Computed values

rev-vdW-DF2 gives the TS for inward diffusion of P into Si-terminated tetragonal MoSi2(112) (phosphorus coverage 1.2 nm⁻², connecting the most favorable sites on the surface and at most 2.15 Å beneath it) (remark: the saddle leads to a state with a displaced host atom) a lower of the two P vibrational frequencies perpendicular to the path (host atoms fixed) of 280 cm⁻¹ and a higher frequency of the two P modes orthogonal to the reaction coordinate in a rigid host of 324 cm⁻¹.